At the r²SCAN level, cubic Ca3Rh4Sn4 (I-43m, no. 217) shows a permittivity at 633 nm (ε1) of 0.65 and a permittivity at 633 nm (ε2) of 14.
At the r²SCAN level, cubic Sc6Rh7Ga16 (Fm-3m, no. 225) shows a permittivity at 633 nm (ε1) of 1.6 and a permittivity at 633 nm (ε2) of 18.